Computed values

crystal; space group; theory; density [g/cm³]; energy above competing phases [meV/atom]; cohesive energy [eV/atom]
InB3O6; C2, No. 5; r2SCAN; 3.37; 43; 6.17